First-principles data

Q: What does r2SCAN meta-GGA give for indium replacing magnesium in AgBaMg in Pnma, orthorhombic (1 in 8)?
A: The lattice constant a is 8.096 Å, the lattice constant b is 4.910 Å, the lattice constant c is 9.236 Å, the mean distance from the doped site to its 4 nearest neighbours is 3.066 Å and the change in volume per atom is -0.643 %.

Task: estimate the r²SCAN+D3(BJ) result for InSiTe3 in P-31m, trigonal.
Answer: lattice constant a 7.074 Å and lattice constant c 7.215 Å

Q: What does r2SCAN meta-GGA give for Br substituting for O in rutile VO2 in P42/mnm (1 in 16) (remark: doubtful: the cells may differ in a second way, such as a distortion that only some of them made, so their differences needn't come from the stated change)?
A: The lattice constant a is 4.801 Å, the lattice constant c is 2.882 Å, the mean distance from the doped site to its 3 nearest neighbours is 2.496 Å and the change in volume per atom is 12.61 %.

Task: estimate the r2SCAN meta-GGA result for zinc replacing aluminum (site 1 of 2) in Al3N7Sc4 in C2/m, monoclinic (1 in 9).
Answer: lattice constant a 13.52 Å, lattice constant b 3.051 Å, lattice constant c 7.471 Å, mean distance from the doped site to its 6 nearest neighbours 2.216 Å and change in volume per atom 0.786 %

Q: What does DFT (PBEsol) give for strontium replacing neptunium in NpSi3 in P4/mmm, tetragonal (1 in 8)?
A: The lattice constant a is 3.999 Å, the lattice constant c is 3.961 Å, the mean distance from the doped site to its 12 nearest neighbours is 2.867 Å and the change in volume per atom is 1.982 %.

Q: What does r2SCAN meta-GGA give for lanthanum replacing barium (12-fold site) in Ba4O10Sc3 in I4/mmm, tetragonal (1 in 8)?
A: The lattice constant a is 4.157 Å, the lattice constant c is 29.81 Å, the mean distance from the doped site to its 12 nearest neighbours is 2.862 Å and the change in volume per atom is -1.473 %.

Task: estimate the DFT (PBEsol) result for selenium replacing antimony (next to 3 Al, 1 In and 2 Sb) in AlIn2Sb3 in P1, triclinic (1 in 18).
Answer: lattice constant a 4.287 Å, lattice constant b 4.259 Å, lattice constant c 8.561 Å, mean distance from the doped site to its 6 nearest neighbours 2.990 Å and change in volume per atom -0.049 %

Q: What does HSE06 hybrid DFT give for Pb4SnSe5 in R-3m?
A: The lattice constant a is 4.342 Å and the lattice constant c is 53.20 Å.